Crystal; Symmetry; System; Theory; Remark; Result
HfO₂ (hafnium(IV) oxide); Pca2₁, #29; N–Sc defect pair (N_O–Sc_Hf), global-minimum configuration found for each charge state; DD-r²SCAN; not checked against measurements; "lowest principal value of the elastic dipole (positive if it expands the crystal) (charge +2, Fermi level at the valence band top) -2.5 eV; middle principal value of the elastic dipole (positive if it expands the crystal) (charge +2, Fermi level at the valence band top) 5.9 eV; highest principal value of the elastic dipole (positive if it expands the crystal) (charge +2, Fermi level at the valence band top) 12.1 eV"
hexagonal gallium mononitride; -; As–Mg defect pair (As_N–Mg_Ga), global-minimum configuration found for each charge state; DFT (r2SCAN); "the pair may not be bound; not checked against measurements"; "lowest principal value of the elastic dipole (positive if it expands the crystal) (charge -1, Fermi level at the valence band top) 22.4 eV; middle principal value of the elastic dipole (positive if it expands the crystal) (charge -1, Fermi level at the valence band top) 23.9 eV; highest principal value of the elastic dipole (positive if it expands the crystal) (charge -1, Fermi level at the valence band top) 23.9 eV"